Q: What does HSE06 ΔSCF on r²SCAN+rVV10 geometries give for an N atom (in a molecule with no bond to the surface; bonded to H and 2 C; donating an H bond to O) of intact adsorbed pyrrole on OH-terminated α-cristobalite SiO<sub>2</sub>(101) bearing 4.9 single Si–OH groups per square nanometer (adsorbed at an areal density of 0.61/nm²) (remark: not checked against measurements)?
A: The core-level N 1s binding-energy shift (relative to N bonded to H and 2 C in gaseous pyrrole) is -0.45 eV.